DFT results

| Crystal | Theory | Remark | Density [g/cm^3] | E [GPa] | Average CN | Average distance between bonded atoms [Å] | Formation energy E_f [eV per atom] |
|---|---|---|---|---|---|---|---|
| amorphous Sb31Ge18Se51 | r2SCAN+rVV10 | a learned potential made the glass | 5.102 | 23.1 | 2.75 | 2.586 | -0.137 |